Y2NiSi3 in #191, neutral B interstitial (B_i), periodic cell with 24 atoms / r2SCAN / largest displacement magnitude among host-lattice atoms: 0.210 angstrom
Pb5Sn3SSe7 in #6, neutral Sn interstitial (Sn_i), periodic cell with 32 atoms / r2SCAN / largest displacement magnitude among host-lattice atoms: 2.191 angstrom
Zn6S5Se in C222, neutral Zn interstitial, 24-atom cell / HSE06 / largest displacement magnitude among host-lattice atoms: 1.263 angstrom
Mg4La5Al in #123, neutral Al on the Mg site (Al_Mg) (14-fold site), periodic cell with 40 atoms / r2SCAN / largest displacement magnitude among host-lattice atoms: 0.128 angstrom
Rh5GaS8 in #119, neutral O interstitial (O_i), periodic cell with 28 atoms / r2SCAN / largest displacement magnitude among host-lattice atoms: 1.410 angstrom
Tl2Au4S3 in #59, neutral H interstitial (H_i), periodic cell with 36 atoms / r2SCAN / largest displacement magnitude among host-lattice atoms: 0.338 angstrom
SrLaAgS2Te in #63, neutral Te on the S site (Te_S), periodic cell with 36 atoms / HSE06 / largest displacement magnitude among host-lattice atoms: 0.227 angstrom
Sc2PAs in P4/mmm, neutral Li interstitial, 32-atom cell / r2SCAN / largest displacement magnitude among host-lattice atoms: 0.219 angstrom